{"compound": "imidazole adsorbed on β-Si3N4(0001) with 6.0 F and 6.0 NH per nm²", "system": "coverage 0.67 per nm², intact", "method": "r2SCAN+rVV10", "deformation energy of the surface [eV]": 0.05, "deformation energy of the adsorbate [eV]": 0.01, "interaction energy of the deformed adsorbate and surface [eV]": -0.65, "nonlocal dispersion term of the adsorption energy [eV]": -0.25}